First-principles data

## bare α-Al2O3 (0001) substrate, surface Al atom (bonded to 3 O, and to I of the adsorbate; 0.8 Å above the adsorbate-free surface's top heavy atom; one of 3 alike) beside reacted SiI4 (split into I3Si (on Al and O) and I (on Al)), at a coverage of 0.73/nm²
HSE06 ΔSCF on r2SCAN+rVV10 geometries results
remark: its lab check passed, but had no case like this; other products may be lower
core-level Al 2p3/2 binding-energy shift (relative to the substrate's own line): 0.21 eV